- hydroxylated monoclinic ZrO2(-111), with 4.5 bridging OH per nm², carrying the product of O-H* + Ru(PhEt)(Et-chd) → O-Ru(PhEt)(Et-chd·H)*, reaction Ru(PhEt)(Et-chd·H)* + H2 → Ru(Et-chd·H)(H2)* + PhEt (with further changes of bonds, with the co-reactant's H-H bond parted), 1.33 nm² cell, gas at 10 Pa: transition-state theory on optB88-vdW//r2SCAN+rVV10 (remark: not checked against measurements; a lower path may exist; an unconfirmed saddle; other bonds change too; the saddle may be that of another motion; with estimated vibrations) log10 of the net rate per site in s⁻¹ at 150 °C, ignoring competing reactions -12.0, log10 of the net rate per site in s⁻¹ at 250 °C, ignoring competing reactions -9.2, log10 of the net rate per site in s⁻¹ at 350 °C, ignoring competing reactions -7.3, log10 of the net rate per site in s⁻¹ at 450 °C, ignoring competing reactions -6.0
- bare TaN(100) (cubic, distorted), reaction [C6H5N]H* + Hf(NMe2)4 → [C6H5N]Hf(NMe2)3* + HNMe2 (Hf(NMe2)4 = tetrakis(dimethylamido)hafnium) at a full inhibitor layer of aniline (bound by aniline → C6H6N* + ½ H2; 3.9 per nm²), 1.54 nm² cell, gas at 10 Pa: transition-state theory on optB88-vdW//r2SCAN+rVV10 (remark: not checked against measurements; from a constrained structure, not a true saddle; its electronic state is in doubt; the final products' energy is unknown; the ideal slab's distortion is peculiar to this cell; with estimated vibrations) log10 of the net rate per site in s⁻¹ at 150 °C, ignoring competing reactions -51.9, log10 of the net rate per site in s⁻¹ at 250 °C, ignoring competing reactions -43.7, log10 of the net rate per site in s⁻¹ at 350 °C, ignoring competing reactions -38.0